cubic hafnium nitride (Fm3̄m), rhodium substituting for hafnium, chemical-potential range limited by precipitation of the pure elements or by vacancies forming spontaneously, without other compounds as competing phases
functional: RPBE on r2SCAN geometries
remark: not checked against measurements
dissolution energy of Rh from bulk Rh (Hf-rich): 2.92 eV
dissolution energy of Rh from bulk Rh (N-rich): 2.15 eV

a-InZnO (In:Zn = 1:3), Zn atom (bonded to 4 O; 3.84 Å from the defect) at an O vacancy with one H 3.7 Å away (charge -1; as H on metal; the missing O was bonded to 4 Zn; the metals nearest to the vacant site are Zn at 1.3 Å, Zn at 1.7 Å, Zn at 1.7 Å, Zn at 2.8 Å and In at 3.3 Å)
functional: LAK on r2SCAN geometries
remark: such values missed their lab check; a learned potential made the glass; it may ionize in a larger cell; metals trap two of the electrons, and in HSE06 such forms are almost never as stable as charge +1; includes a lasting rearrangement of the glass
⁶⁷Zn quadrupole coupling constant (C_Q): -24.0 MHz

MeOH adsorbed on hydroxylated α-Al2O3(0001), with 5.1 terminal OH and 5.1 bridging OH per nm², coverage 0.73 × 10¹⁴ cm⁻², molecular state
functional: HSE06-D3//r2SCAN+rVV10
remark: not checked against measurements; a bond of the surface opens
binding energy to the surface (negative if bound): -0.99 eV

amorphous In-Ga oxide (In:Ga = 3:1), O atom (neighbours In at 2.14 Å (which has 4 O), In at 2.21 Å (6 O), In at 2.27 Å (5 O), In at 2.27 Å (6 O); 2.16 Å from the defect) at an O vacancy (charge +2; the missing O was bonded to 3 In and 1 Ga; nearest metals In at 2.1 Å, In at 2.2 Å, In at 2.6 Å, Ga at 2.6 Å and In at 3.6 Å)
functional: r2SCAN with a full core hole
remark: such values missed their lab check; a learned potential made the glass
defect-induced shift of the same atom's O K-edge onset: -0.15 eV
shift in the center of gravity of the O K-edge absorption relative to the same atom without the defect: -0.48 eV

individual V atom on the (100) surface of Rh
functional: transition-state theory on PBEsol with r2SCAN+rVV10's prefactor
remark: the same calculation in r2SCAN+rVV10 missed its lab check on barriers
per-path rate constant for hopping in the lowest-barrier direction at 25 °C: 0.0033 s⁻¹
per-path rate constant for hopping in the lowest-barrier direction at 100 °C: 3.7 s⁻¹
per-path rate constant for hopping in the lowest-barrier direction at 250 °C: 11000 s⁻¹
per-path rate constant for hopping in the lowest-barrier direction at 400 °C: 910000 s⁻¹

homogeneous gas-phase protolytic reaction between BH₂Br and H₂ producing BH₃ and HBr
functional: r2SCAN-D4//ωB97X-D3(BJ)
ΔH_rxn at 298 K: 84.9 kJ mol⁻¹

wurtzite Al₀.₆₇Sc₀.₃₃N(0001) capacitor with short-circuited Mo(110) electrodes, 8 cation planes thick, ordered alloy with zigzag chains of the rarer cation, bcc Mo strained to fit the film, abrupt single-domain model, with Ru in place of the metal of the electrode's first plane at its top interface, polarized toward the top interface, planes counted from the interface that the polarization points away from
functional: r2SCAN+rVV10
remark: not checked against measurements; an electrode reconstructed
Bader charge averaged over the cations in cation plane 1: 2.18 e
Bader charge averaged over the cations in cation plane 2: 2.23 e
Bader charge averaged over the cations in cation plane 3: 2.23 e
Bader charge averaged over the cations in cation plane 4: 2.22 e
Bader charge averaged over the cations in cation plane 5: 2.22 e
Bader charge averaged over the cations in cation plane 6: 2.22 e

TaBr₅* dissociation into TaBr₄* and Br* on Al-terminated Al₃Ta(110) with 17.2 preadsorbed H atoms per nm², cell cross-section 1.4 nm^2
functional: RPBE//rev-vdW-DF2
remark: the surface itself rearranges; the layer rearranges into a higher form than its reference, and a lower one may exist; it may split as it lands; the saddle has no imaginary mode on a rigid slab; the search may have missed a lower arrangement of the layer; may include a further rebuilding of the surface; the saddle is mainly another motion than the bond's breaking; the reactant is unbound in this method, so this means little
forward activation barrier from the adsorbed reactant: 0.05 eV